DFT results

We ran LDA on hexagonal MoTiS4 [P-6m2, hexagonal] (-1.5% isotropic strain within the (0001) plane) (remark: doubtful) and found that its DOS near E_F (about ±0.2 eV) is 0.190 states/eV per atom.

We ran revPBE on Ag2Te [F-43m] (at 2 GPa) (remark: doubtful: the average over energy may be far from the value at the Fermi level itself, and can even change the other way) and found that its DOS near E_F (about ±0.2 eV) is 0.100 states/eV per atom.

When 3R beta-diindium triselenide (-1.5% isotropic strain within the (0001) plane) is calculated with PBE+D3(BJ) (remark: doubtful), the DOS near E_F (about ±0.2 eV) is 0.097 states/eV per atom.

We ran PBE on AlZrCN [P4/mmm] (-1.5% biaxial strain in the (001) plane) and found that its DOS near E_F (about ±0.2 eV) is 0.245 states/eV per atom, its elastic strain energy is 8.251 meV per atom and its average in-plane normal stress (+ tensile, − compressive) is -8.001 GPa.

We ran PBE on rhombohedral PtMgO2 [R-3m, rhombohedral] and found that its DOS near E_F (about ±0.2 eV) is 1.239 states/eV per atom and its avg. Fermi velocity v_F is 1.686 10⁵ m/s.

We ran PBEsol on a two-dimensional crystal of Hf2Te2P and found that its DOS near E_F (about ±0.2 eV) is 0.343 states/eV per atom.

We ran PBEsol on tetragonal Al3Ga3Cu2 [P-4m2, tetragonal] and found that its DOS near E_F (about ±0.2 eV) is 0.347 states/eV per atom.

We ran PBEsol on trigonal CoAl2 [P-3m1, trigonal] and found that its DOS near E_F (about ±0.2 eV) is 0.388 states/eV per atom, its avg. Fermi velocity v_F is 5.535 10⁵ m/s, its elastic stiffness constant C11 is 305.8 GPa, its elastic stiffness constant C12 is 122.7 GPa, its elastic stiffness constant C13 is 44.45 GPa and its elastic stiffness constant C33 is 259.5 GPa.